ZnEt2 adsorbed on zinc-blende ZnS(110), with one H2S for each top Zn, a third of them split into SH and H, coverage 0.82 per nm², intact by r²SCAN+rVV10 → minimum nonbonded Zn(ads)···S(surf) distance 3.02 Å, largest change in d(Zn–C) from the free to the adsorbed molecule 0.019 Å